o-HfO$_{2}$ [Pca2$_{1}$, No. 29], (Si$_\text{Hf}$ + Ta$_\text{Hf}$) complex, charge -2, spin 1/2, about C1 symmetry by DFT-HSE06 (remark: the electron may be partly the host's own) -> sum of Hf atomic spin populations 0.06 electrons, sum of O atomic spin populations 0.22 electrons, sum of Si atomic spin populations 0.00 electrons, sum of Ta atomic spin populations 0.72 electrons
HfSiO4 [I41/amd], La on Hf's site next to La on Hf's site, charge -1, spin 1/2, about C2h symmetry by PBEsol on HSE06 geometries -> sum of Hf atomic spin populations -0.01 electrons, sum of La atomic spin populations 0.03 electrons, sum of O atomic spin populations 0.98 electrons, sum of Si atomic spin populations -0.01 electrons
ordered Hf$_{0.5}$Zr$_{0.5}$O$_{2}$ [Pc, No. 7], (Mg$_\text{Hf}$ + N$_\text{O}$) complex, polar orthorhombic phase, Hf and Zr in alternate (001) planes, charge +2, spin 1/2, on the O site with 2 Hf and 1 Zr at a mean 2.11 Å, about C1 symmetry by r2SCAN on HSE06 geometries -> sum of Hf atomic spin populations 0.01 electrons, sum of Mg atomic spin populations 0.00 electrons, sum of N atomic spin populations 0.58 electrons, sum of O atomic spin populations 0.39 electrons, sum of Zr atomic spin populations 0.02 electrons